We ran r²SCAN on ruthenium in P63/mmc ([2-1-10] tensile test at a constant confining pressure of 8 GPa, other stresses relaxed, stress and strain measured from the hydrostatically compressed state) and found that its ΔH at tensile strain ε = 1% is 2.1 meV/atom, its ΔH at tensile strain ε = 2.5% is 13.0 meV/atom, its ΔH at tensile strain ε = 5% is 48.2 meV/atom, its ΔH at tensile strain ε = 7.5% is 99.5 meV/atom, its ΔH at tensile strain ε = 10% is 160.7 meV/atom and its ΔH at tensile strain ε = 12.5% is 225.8 meV/atom.

We ran r²SCAN on gallium nitride in P63mc (WZ phase, relaxed shear along [1-100] on (0001), constant P = −2 GPa, τ and γ referenced to the hydrostatic state) and found that its strain enthalpy at 1.4% shear strain is 0.7 meV/atom, its strain enthalpy at 3.5% shear strain is 4.2 meV/atom, its strain enthalpy at 7% shear strain is 16.9 meV/atom, its strain enthalpy at 10.5% shear strain is 37.7 meV/atom, its strain enthalpy at 14% shear strain is 66.1 meV/atom and its strain enthalpy at 17.5% shear strain is 101.5 meV/atom.

We ran r²SCAN on Rh in Fm-3m (under a constant hydrostatic tension of 2 GPa, in shear on (111) along [11-2], other stresses relaxed, stress and strain counted from the hydrostatic state) and found that its strain enthalpy at 17.5% shear strain is 129.1 meV/atom.

We ran r²SCAN on Al in Fm-3m (under a constant hydrostatic pressure of 4 GPa, in tension along [100], other stresses relaxed, stress and strain counted from the hydrostatic state) and found that its ΔH at tensile strain ε = 15% is 103.7 meV/atom and its ΔH at tensile strain ε = 17.5% is 135.4 meV/atom.